Task: estimate the PBE result for a GaAs(110) slab (film 18.3 angstroms in thickness).
Answer: surface energy 0.57 J/m²
In experiments on it, the surface energy is 0.76 J/m² (single crystal, (110) face, double cantilever beam).